Ni3Si [Pm-3m] | r2SCAN meta-GGA | states at Fermi level 0.508 per eV per atom
Ba15BiCu8W8O48 [P1, #1] | r2SCAN+U | states at Fermi level 0.082 per eV per atom